First-principles data

Compound  Space group  System  Theory  Remark  Formation energy [eV]
TiZr7N8  P4/mmm, tetragonal  neutral interstitial boron atom, 32-atom supercell, referenced to the pure elements  DFT-r2SCAN  -  3.20
ZrOsAs  P31m  neutral Zr-on-Os antisite, 27-atom cell, from the pure elements  MS-PBEl  doubtful: it includes the strain energy of another functional's geometry  0.07
Zn2SSe  Pm, monoclinic  neutral vacant sulfur site (site 4 of 4), 32-atom supercell, referenced to the pure elements  DFT (LDA)  doubtful: it includes the strain energy of another functional's geometry  4.25
Ge2Si3  I-4m2, tetragonal  neutral silicon interstitial, 30-atom host supercell, Ge-rich regime  DFT-HSE06  doubtful: it includes the strain energy of another functional's geometry  4.14
Pb3NiY5  P6_3/mcm, hexagonal  neutral antisite lead on the yttrium sublattice (8-fold site), 36-atom supercell, referenced to the pure elements  DFT-PBEsol  -  1.16
ZnMo3  Pm-3n, cubic  neutral vacant molybdenum site, 32-atom host supercell, Mo-rich regime  DFT-PBEsol  -  3.04
Ni3VSe4  P-43m, cubic  neutral interstitial nitrogen atom, 32-atom supercell, referenced to the pure elements  MACE-MPA-0 (machine-learned potential)  -  1.36
Sr2RhPt3Si4  P-4m2  neutral Rh interstitial, 30-atom cell, from the pure elements  PET-OMat-S (machine-learned potential)  -  1.78
Al2GaIn4As7  R3m, rhombohedral  neutral antisite gallium on the indium sublattice (site 4 of 4), 42-atom supercell, referenced to the pure elements  DFT-HSE06  doubtful: it includes the strain energy of another functional's geometry  -0.26
AlRh4La2Ge3  P-4m2, tetragonal  neutral vacant germanium site (4-fold site), 30-atom supercell, referenced to the pure elements  DFT-PBEsol  -  1.82
MgWPt2  P4/mmm  neutral Pt-on-Mg antisite, 32-atom cell, from the pure elements  DFT-HSE06  doubtful: it includes the strain energy of another functional's geometry  0.00
Sn2Zn2SrBa  P-3m1, trigonal  neutral vacant tin site, 24-atom supercell, referenced to the pure elements  DFT-r2SCAN  -  2.53